First-principles data

amorphous In-Ga-Zn oxide (In:Ga:Zn = 1:1:2), Ga atom (bonded to 4 O; 3.33 Å from the defect) at an O vacancy (charge 0; the missing O was bonded to 1 Ga and 2 Zn; nearest metals Zn at 1.6 Å, Ga at 1.6 Å, Zn at 2.1 Å, Zn at 3.3 Å and Ga at 3.3 Å) by DFT (r2SCAN) (remark: not checked against measurements; a learned potential made the glass; includes a lasting rearrangement of the glass; with the core hole its sign may differ) → initial-state Ga 1s binding energy relative to the average for gallium in the defect-free film -0.17 eV, Ga 1s binding energy shift without final-state effects, relative to the same atom in the absence of the defect -0.17 eV
Ga₂O₃ in the amorphous state, Ga atom (bonded to 4 O; 3.94 Å from the defect) at interstitial H (charge +1; as a hydroxyl; nearest metals Ga at 2.4 Å, Ga at 2.5 Å, Ga at 2.7 Å, Ga at 3.0 Å and Ga at 3.5 Å) by DFT (r2SCAN) (remark: not checked against measurements; a learned potential made the glass; includes a lasting rearrangement of the glass; without the cell's charged background, about 0.2 eV higher per unit of positive charge; with the core hole its sign may differ) → initial-state Ga 1s binding energy relative to the average for gallium in the defect-free film 0.28 eV, Ga 1s binding energy shift without final-state effects, relative to the same atom in the absence of the defect 0.10 eV
non-crystalline In-Ga oxide of metal composition In:Ga = 1:2, Ga atom (with a share of the trapped electrons; neighbours O at 1.82, 1.98 and 1.99 Å; nearest metal Ga at 2.42 Å; 1.44 Å from the defect) at an O vacancy (charge 0; the missing O was bonded to 3 Ga; nearest metals Ga at 1.4 Å, Ga at 1.6 Å, Ga at 2.3 Å, In at 3.2 Å and In at 3.7 Å) by DFT (r2SCAN) (remark: not checked against measurements; a learned potential made the glass; includes a lasting rearrangement of the glass; with the core hole its sign may differ) → initial-state Ga 1s binding energy relative to the average for gallium in the defect-free film -0.14 eV, Ga 1s binding energy shift without final-state effects, relative to the same atom in the absence of the defect 0.05 eV
amorphous InGaZnO_x (In/Ga/Zn molar ratio 1/2/1), Ga atom (bonded to 4 O; 3.98 Å from the defect) at an O vacancy holding one H (charge -1; as H on metal; the missing O was bonded to 1 In and 2 Ga; nearest metals Ga at 1.9 Å, In at 2.0 Å, Ga at 2.5 Å, Zn at 2.7 Å and In at 3.1 Å) by DFT (r2SCAN) (remark: not checked against measurements; a learned potential made the glass; metals trap two of the electrons, and in HSE06 such forms are almost never as stable as charge +1; includes a lasting rearrangement of the glass; without the cell's charged background, about 0.2 eV higher per unit of positive charge; with the core hole its sign may differ) → initial-state Ga 1s binding energy relative to the average for gallium in the defect-free film 0.57 eV, Ga 1s binding energy shift without final-state effects, relative to the same atom in the absence of the defect 0.03 eV